Computed values

formula & theory & remark & barrier height for electrons going from the substrate to the film [eV] \\
\hline
trigonal SrZn$_2$As$_2$(0001) with a cubic PbSe(111) overlayer & r2SCAN+rVV10 with HSE06 band edges & this method missed its lab check & -0.65 \\
orthorhombic CaZrO$_3$(100) with an orthorhombic Bi$_2$GeO$_5$(110) overlayer & r2SCAN+rVV10 with HSE06 band edges & this method missed its lab check & -1.48 \\
chalcopyrite MgGeP$_2$(001) with a tetragonal AlInAs$_2$(001) [zincblende (100)] overlayer & r2SCAN+rVV10 with HSE06 band edges & not checked against measurements & -0.14 \\
tetragonal BiOF(001) with a trigonal AgScSe$_2$(10-14) overlayer & r2SCAN+rVV10 with HSE06 band edges & this method missed its lab check & 0.52 \\
Fm-3m SrS(100) on Fm-3m PbS(100) & r2SCAN+rVV10 with HSE06 band edges & this method missed its lab check & 1.48 \\
Pnma PbBr2(001) on C2/m GaTe(20-1) & r2SCAN+rVV10 with HSE06 band edges & this method missed its lab check & 0.03 \\
Fm-3m NaF(100) on Fm-3m PbS(100) & r2SCAN+rVV10 with HSE06 band edges & this method missed its lab check & 4.15 \\
Fm-3m PbS(110) on P42/mnm MnF2(100) & r2SCAN+rVV10 with HSE06 band edges & this method missed its lab check & -2.90 \\